MnFe2 (Cmcm)
functional: MEAM (force field)
remark: without LO-TO splitting
highest zone-center phonon: 250 cm⁻¹

CaCuTiH6 (F-43m)
functional: PET-OMat-S (machine-learned potential)
remark: without LO-TO splitting
highest zone-center phonon: 1574 cm⁻¹

CaLaFe4Ge4 (P4/mmm, #123)
functional: DFT (PBEsol)
remark: without LO-TO splitting
highest zone-center phonon: 312 cm⁻¹

Sc2ZnS (Cmcm, #63)
functional: PET-OMat-S (machine-learned potential)
remark: without LO-TO splitting
highest zone-center phonon: 351 cm⁻¹